Calculated properties

1. monoclinic BaHI2 (space group C2/m): r²SCAN+rVV10 shifted to the HSE06 gap direct absorption onset at α = 1 μm⁻¹ 5.12 eV, calculated absorption threshold measured from the band-gap energy 0.53 eV, direct absorption onset at α = 10 μm⁻¹ 5.33 eV, direct-transition absorption coefficient α(589 nm) 0.00 per μm, ideal solar cell efficiency for a 0.5 μm thick absorber with direct absorption only 0.0 %
2. LuSBr (space group Pmmn): r²SCAN+rVV10 shifted to the HSE06 gap direct absorption onset at α = 1 μm⁻¹ 4.49 eV, calculated absorption threshold measured from the band-gap energy 0.70 eV, direct absorption onset at α = 10 μm⁻¹ 4.55 eV, direct-transition absorption coefficient α(589 nm) 0.00 per μm, ideal solar cell efficiency for a 0.5 μm thick absorber with direct absorption only 0.0 %
3. orthorhombic BiMgF5 (space group Immm): r²SCAN shifted to the HSE06 gap + SOC direct absorption onset at α = 1 μm⁻¹ 4.88 eV, calculated absorption threshold measured from the band-gap energy 0.55 eV, direct absorption onset at α = 10 μm⁻¹ 5.45 eV, direct-transition absorption coefficient α(589 nm) 0.00 per μm, ideal solar cell efficiency for a 0.5 μm thick absorber with direct absorption only 0.0 %
4. C8H5NO4 (space group Pna21): r²SCAN+rVV10 shifted to the HSE06 gap direct absorption onset at α = 1 μm⁻¹ 3.95 eV, calculated absorption threshold measured from the band-gap energy 0.06 eV, direct absorption onset at α = 10 μm⁻¹ 4.05 eV, direct-transition absorption coefficient α(589 nm) 0.00 per μm, ideal solar cell efficiency for a 0.5 μm thick absorber with direct absorption only 0.0 %